First-principles data

When SnC₅Si₂ [Cm] is calculated with GFN1-xTB (tight binding) (remark: doubtful: it relaxed to a cell whose proportions differ from the given one's by over 8%; without LO-TO splitting), the highest phonon wavenumber at q = 0 (without LO–TO splitting) is 1059 cm-1.